First-principles data

SiHCl3 + SiF4 → SiCl3F + SiHF3 (gas-phase ligand exchange); ωB97X-D3(BJ); Si-F distance (new bond in the first product) 1.58 Å; Si-F Mayer bond order (new bond in the first product) 1.18; Hirshfeld charge on the Si in the first product 0.42 e; Si-H distance (new bond in the second product) 1.46 Å; Si-H Mayer bond order (new bond in the second product) 0.97; Hirshfeld charge on the Si in the second product 0.61 e
the product complex of the gas-phase ligand exchange PtF6 + SiH2Cl2 → PtHF5 + SiHCl2F, triplet; ωB97X-D3(BJ); Si-F distance (bond that the reaction forms) 1.61 Å; Si-F Mayer bond order (bond that the reaction forms) 1.01
first transition state in the aqueous cleavage of the Si-F bond of Si(OH)3-F by water, 4 further explicit waters, in pure water, associative path; at this point: Si-O forms; B3LYP-D4/C-PCM; Si-F distance (bond to the leaving group) 1.647 Å; magnitude of the imaginary frequency 134 cm-1; Si-O distance (forming bond) 2.302 Å; angle between the forming bond and the bond to the leaving group 176 degrees
SiF4 + BCl3 → SiClF3 + BCl2F (gas-phase ligand exchange); ωB97X-D3(BJ); Si-F distance (reacting bond in the first reactant) 1.57 Å; Si-F Mayer bond order (reacting bond in the first reactant) 1.20; Hirshfeld charge on the Si in the first reactant 0.69 e; B-Cl distance (reacting bond in the second reactant) 1.74 Å; B-Cl Mayer bond order (reacting bond in the second reactant) 1.33; Hirshfeld charge on the B in the second reactant 0.16 e